Simulation summary

Crystal  Space group  System  Functional  Result
(010)-oriented intermetallic NiCu2Sn4 surface  C2/m, no. 12  4.1 Å film  MACE-MPA-0 (machine-learned potential)  surface energy 0.7 J/m2
silver gallium ditelluride  R3m, no. 160  neutral vacancy on the tellurium sublattice (V_Te) (next to 1 Ag and 3 Ga), 28-atom cell, from the pure elements  r2SCAN  defect formation energy 2.7 eV